[r²SCAN] CsCd4As3 (P4/mmm): shear modulus G = 16 GPa, Young's modulus E = 41 GPa
[r²SCAN] Zr2Tc3Si4 (C2/c): shear modulus G = 114 GPa, Young's modulus E = 288 GPa
[r2SCAN+rVV10] La6GaSi2 (P-62m): shear modulus G = 23 GPa, Young's modulus E = 59 GPa
[r2SCAN+rVV10] ThSiO4 (thorium orthosilicate) (P2_1/c): shear modulus G = 74 GPa, Young's modulus E = 193 GPa
[LDA] Fe2Hf3Si3 (Cmcm): shear modulus G = 106 GPa, Young's modulus E = 269 GPa
[r²SCAN] As2HgO7Sr (P-1): shear modulus G = 26 GPa, Young's modulus E = 71 GPa
[r²SCAN] Au2DySi2 (I4/mmm): shear modulus G = 49 GPa, Young's modulus E = 131 GPa
[r²SCAN] SrZn2O3 (Immm): shear modulus G = 61 GPa, Young's modulus E = 158 GPa
[r²SCAN] Nb3Ta8W2 (P-1): shear modulus G = 65 GPa, Young's modulus E = 177 GPa
[r²SCAN] NbPV (Pnma): shear modulus G = 122 GPa, Young's modulus E = 311 GPa
[r²SCAN] Cu2DyGe2 (I4/mmm): shear modulus G = 62 GPa, Young's modulus E = 157 GPa
[r²SCAN] CsNdO2 (P6_3/mmc): shear modulus G = 37 GPa, Young's modulus E = 95 GPa
[r²SCAN] Ga3Gd (P6_3/mmc): shear modulus G = 50 GPa, Young's modulus E = 124 GPa
[r²SCAN] Cr2O6V (P4_2/mnm): shear modulus G = 118 GPa, Young's modulus E = 306 GPa
[r²SCAN] Bi2Li3Sc (P-3m1): shear modulus G = 31 GPa, Young's modulus E = 75 GPa
[r²SCAN] DyPdCu4 (F-43m): shear modulus G = 50 GPa, Young's modulus E = 133 GPa